r²SCAN+rVV10 run on SbTe2Se6 in #2 finished: E_f = -0.02 eV/atom
DFT-r2SCAN run on CaAsI in #11 finished: E_f = -1.36 eV/atom
r²SCAN+rVV10 run on Sc8C5 in #12 finished: E_f = -0.56 eV/atom
DFT-r2SCAN run on Cu6BaAs2 in #123 finished: E_f = -0.33 eV/atom
DFT-r2SCAN run on Ba3Ge2B6O16 in #2 finished: E_f = -2.69 eV/atom
DFT-r2SCAN run on Ta2C in #166 finished: E_f = -0.53 eV/atom; vs observed: Ta2C (P-3m1): formation enthalpy -47.2 kcal/mol (298 K)
DFT-HSE06 run on KPO3 in #62 finished: E_f = -2.35 eV/atom; vs observed: KPO3 (monoclinic, P21/c): formation enthalpy -1246 kJ/mol
r²SCAN+D4 run on TaWSe4 in P-6m2 finished: E_f = -0.76 eV/atom
DFT-HSE06 run on HgMgS2 in #122 finished: E_f = -0.91 eV/atom
r²SCAN+rVV10 run on In2Mg3Sc3 in #123, non-spin-polarized finished: E_f = -0.26 eV/atom
r²SCAN+rVV10 run on Ga5Zn3Ca2 in #115 finished: E_f = -0.43 eV/atom
DFT-r2SCAN run on HfTi5N6 in C2/m finished: E_f = -1.92 eV/atom
DFT-r2SCAN run on Ba2PbO3 in P21/c finished: E_f = -2.31 eV/atom
DFT-r2SCAN run on RhV2C in #194 finished: E_f = -0.55 eV/atom
DFT-r2SCAN run on Ti2VPd in P42/mmc finished: E_f = -0.29 eV/atom
r²SCAN+rVV10 run on GdBiBr6 in C2 finished: E_f = -1.45 eV/atom